Simulation summary

| Crystal | Symmetry | System | Theory | Mean U by linear response [eV] | Mean V to the ligands by linear response [eV] | D share of the valence-band top by PBEsol+U+V [%] |
|---|---|---|---|---|---|---|
| tetragonal SrCrO3 | P4/mmm, tetragonal | element: Cr | PBEsol+U+V | 7.33 | 1.61 | 0.0 |